PET-OMat-S (machine-learned potential) run on PdCuIn4 [I422] finished: elastic constant C44 = 9.10 GPa, Poisson's ratio (Hill average) = 0.407, longitudinal speed of sound in a polycrystal = 3.141 km/s, transverse speed of sound in a polycrystal = 1.244 km/s, elastic Debye temperature = 153.2 K
GGA-PBE run on ScGaAl2N4 [Cm], +2.4% biaxial strain in the (010) plane, other dimensions held finished: mean distance to the nearest neighbour = 1.964 Å, shortest distance from Ga to its first shell of neighbours = 1.976 Å, longest distance from Ga to its first shell of neighbours = 2.086 Å
r²SCAN+rVV10 run on Zr3Ti2N5 [C2/m], +6.75% shear strain between [001] and [010] finished: density of states within about 0.2 eV of the Fermi level = 0.384 states/eV per atom
GGA-PBEsol run on Mg2Hg6SeSTe6 [R3m] finished: volume = 32.1 Å³ per atom